Computed values

* Si-CH3-terminated amorphous SiO2 (4.1 groups per nm²), aniline adsorbed, surface cell area 1.45 nm²: transition-state theory on optB88-vdW//r²SCAN+rVV10 (remark: not checked against measurements; one patch of a glass that a learned potential made; the slab may have a lower form) molecular desorption activation energy from the local Arrhenius slope at 250 °C 0.93 eV, log10[k_des,mol (s⁻¹)] at 150 °C 5.8, log10[k_des,mol (s⁻¹)] at 250 °C 8.0, log10[k_des,mol (s⁻¹)] at 350 °C 9.4, log10[k_des,mol (s⁻¹)] at 450 °C 10.4
* non-crystalline Si3N4 with 4.3 surface NH2 and 4.3 surface NH per square nanometer, WCl5 adsorbed on a full inhibitor layer of acetic acid (bound by AcOH + NH2* → C2H3O2* + NH3; 4.3 per nm²), less one molecule per cell,, surface cell area 1.16 nm²: transition-state theory on rev-vdW-DF2//r²SCAN+rVV10 (remark: not checked against measurements; one patch of a glass that a learned potential made; the slab has a lower form; with estimated vibrations) molecular desorption activation energy from the local Arrhenius slope at 400 °C 1.11 eV, log10[k_des,mol (s⁻¹)] at 250 °C 7.4, log10[k_des,mol (s⁻¹)] at 400 °C 9.8, log10[k_des,mol (s⁻¹)] at 550 °C 11.3
* clean (110) surface of tungsten, MoOCl4 adsorbed on a full inhibitor layer of acetic acid (bound by AcOH → C2H3O2* + ½ H2; 7.4 per nm²), less one molecule per cell,, surface cell area 1.48 nm²: transition-state theory on rev-vdW-DF2//r²SCAN+rVV10 (remark: not checked against measurements; each molecule is taken to wait as the bound ion; the adsorbed precursor is ionized, so this holds only at about one per cell; with estimated vibrations) molecular desorption activation energy from the local Arrhenius slope at 400 °C 1.92 eV, log10[k_des,mol (s⁻¹)] at 250 °C -2.0, log10[k_des,mol (s⁻¹)] at 400 °C 2.2, log10[k_des,mol (s⁻¹)] at 550 °C 4.8
* clean (0001) surface of ruthenium, (1,3-cyclohexadiene)(p-cymene)ruthenium adsorbed on a full inhibitor layer of acetylacetone (enol) (bound by Hacac → C5H7O2* + ½ H2; 2.5 per nm²), less one molecule per cell,, surface cell area 1.57 nm²: transition-state theory on rev-vdW-DF2//r²SCAN+rVV10 (remark: not checked against measurements; with estimated vibrations) molecular desorption activation energy from the local Arrhenius slope at 250 °C 0.76 eV, log10[k_des,mol (s⁻¹)] at 150 °C 9.8, log10[k_des,mol (s⁻¹)] at 250 °C 11.6, log10[k_des,mol (s⁻¹)] at 350 °C 12.8